## Cr₄Zn₃CaO₁₂ [Im-3, cubic]
r2SCAN meta-GGA results
largest single-site spin moment (m_max): 2.200 μB

## CdMnNF [P-6m2, hexagonal], at 5 GPa
DFT-LDA results
largest single-site spin moment (m_max): 4.513 μB

## Ni₃SrSi₄O₁₂ [C2, monoclinic]
PBE+U results
largest single-site spin moment (m_max): 1.810 μB

## Ti₄Ni₃CaO₁₂ [Im-3, cubic]
PBE+U results
largest single-site spin moment (m_max): 1.780 μB

## MnFeNaO₄ [Imma, orthorhombic]
LAK results
largest single-site spin moment (m_max): 4.117 μB

## MgNi2Ti2O8 [Cmce]
r2SCAN meta-GGA results
largest single-site spin moment (m_max): 1.030 μB

## Ge2MoCrTe6, sheet, +1% biaxial strain in its plane
DFT-LDA results
largest single-site spin moment (m_max): 2.935 μB

## Ti₂MoHfO₈ [C222, orthorhombic]
DFT (PBEsol) results
remark: doubtful
largest single-site spin moment (m_max): 1.241 μB

## MnHf₃Y₄O₁₄ [R-3m, rhombohedral]
r2SCAN meta-GGA results
largest single-site spin moment (m_max): 2.940 μB

## Cr₃NaCs₂F₁₂ [R-3m, rhombohedral]
PBE+U results
largest single-site spin moment (m_max): 2.900 μB

## Pb2MnO4 [Fmmm]
DFT (PBEsol) results
largest single-site spin moment (m_max): 2.500 μB

## Mn₃Ba₂NaO₆ [Fmmm, orthorhombic]
PBE+U results
largest single-site spin moment (m_max): 3.410 μB

## HfFeAl [Amm2]
DFT (PBE) results
largest single-site spin moment (m_max): 1.780 μB

## Ni₃Ca₄C₅ [C2/m, monoclinic]
DFT (PBE) results
largest single-site spin moment (m_max): 0.000 μB

## AgNi₂NaF₇ [C2/c, monoclinic]
PBE+U results
largest single-site spin moment (m_max): 1.840 μB

## Mn4FeVO8 [C2/m]
r2SCAN meta-GGA results
largest single-site spin moment (m_max): 4.510 μB